DFT results

Co$_3$PdSb$_8$ in P2/m by r2SCAN (remark: metallic, and in good metals electrons carry most of the heat) => bulk over shear modulus 1.97, longitudinal sound speed 4.55 km/s, transverse sound speed 2.50 km/s, mean sound speed 2.79 km/s, Debye temperature 301 K, minimum lattice thermal conductivity 0.70 W/(m K)